First-principles data

hybrid DFT (HSE06) run on an O vacancy with added H near the interface of amorphous HfO2 on amorphous InGaZnO4, 1.1 Å into the amorphous HfO2 from interface 1 (remark: one site in one model; a nearby site is lower; a lower state of another sort isn't counted; a lower structure may be missing; the passivant doesn't stay bonded at the defect; includes a wider rearrangement of the stack; not checked against measurements) finished: Eb (positive if bound) vs. interstitial H 5.6 Å into amorphous HfO2, EF at the valence band maximum of amorphous InGaZnO4 = 2.29 eV, binding energy (positive if bound) relative to interstitial H 5.6 Å into the amorphous HfO2, Fermi level at the CBM of amorphous InGaZnO4 = 2.29 eV